Substitutional As on the Ga site in hexagonal gallium mononitride (charge +1, spin 1/2, about C3v symmetry, nucleus: N with 3 Ga at 1.93 Å and 1 As at 2.16 Å, with the most spin) was studied in r2SCAN on HSE06 geometries (remark: this charge is never the stable one), where its ¹⁴N nuclear quadrupole coupling constant equals 1.07 MHz and its N↑ − N↓ in the atom's Voronoi cell equals 0.336 electrons. Substitutional Al on the Hf site in monoclinic hafnium(IV) oxide (P21/c, no. 14) (net magnetization 2 μB (q = +1), 1 μB (q = 0)) was studied in DFT-r2SCAN (remark: the same atoms are lower as another defect; one charge would lose its carrier to a band; the host also self-traps holes; such energies were too low in their lab check), where its vertical optical transition energy for hole ionization at q = +1 equals 0.60 eV. Within rev-vdW-DF2, CH on Se's site in free-standing monolayer 2H-MoSe2 (remark: a carrier spreads over the cell; such values missed their lab check) is found to have a (0/-) level relative to the valence band maximum of 0.39 eV, a (0/-) level's depth below the conduction band minimum of 1.10 eV and a vacuum-aligned ε(0/-1) of -5.14 eV. Within ωB97X-D3(BJ), gaseous MnOBr2⁻ (quintet, anion of: dibromooxomanganese) is found to have a q_Hirshfeld(Mn) of 0.26 e, a q_Hirshfeld(O) of -0.41 e, a Hirshfeld (stockholder) charge of each Br atom of -0.42 e, an unpaired spin population on manganese from Hirshfeld analysis of 4.35, an unpaired spin population on oxygen from Hirshfeld analysis of -0.57 and a Hirshfeld spin population on each Br atom of 0.11. Within rev-vdW-DF2//r2SCAN+rVV10, the reaction PH2C(CH3)3(g) → PHC(CH3)3* + H* (dissociative adsorption) at the two atoms of one dimer (bare Si and bare Si) on otherwise Cl-covered Si(001)-2×1 (2.36 nm² cell) (remark: not checked against measurements) is found to have a binding energy before reaction (negative if bound) of -1.91 eV and a reaction energy relative to the separated reactants of -2.15 eV. Within rev-vdW-DF2//r2SCAN+rVV10, the reaction O-H* + Mo(NtBu)2(NMe2)2 → O-Mo(NtBu)2(NMe2)* + HNMe2 (Mo(NtBu)2(NMe2)2 = bis(tert-butylimido)bis(dimethylamido)molybdenum) at a full inhibitor layer of butylphosphonic acid (bound by BuPO3H2 + OH* → PC4H10O3* + H2O; 3.4 per nm²), less one molecule per cell, on amorphous SiO2 surface bearing 4.1 OH groups per nm² (1.45 nm² of surface per supercell) (remark: not checked against measurements; a lower path may exist; one patch of a glass that a learned potential made; the slab has a lower form) is found to have an energy of the transition state with respect to the separated reactants of 0.14 eV and an activation barrier from the adsorbed state of 1.10 eV. Within LAK on r2SCAN geometries, an O atom (bonded to 1 In, 1 Ga and 1 Zn; 3.23 Å from the defect) at interstitial H (charge +1; as a hydroxyl; nearest metals Ga at 2.3 Å, Ga at 2.5 Å, Ga at 2.6 Å, In at 2.7 Å and In at 3.5 Å) in amorphous In-Ga-Zn oxide (In:Ga:Zn = 2:2:1) (remark: such values missed their lab check; a learned potential made the glass; includes a lasting rearrangement of the glass) is found to have a ¹⁷O C_Q of 5.87 MHz. an isolated neutral S–Sb atom pair (state: lowest found, energy reference: free atoms) was studied in scalar-relativistic PBE0 (remark: not checked against measurements), where its interaction energy at a separation of 0.6 Å equals 885.7 eV, its interaction energy at a separation of 0.7 Å equals 530.6 eV, its interaction energy at a separation of 0.8 Å equals 322.9 eV, its interaction energy at a separation of 0.9 Å equals 204.5 eV, its interaction energy at a separation of 1 Å equals 134.3 eV and its interaction energy at a separation of 1.1 Å equals 90.05 eV.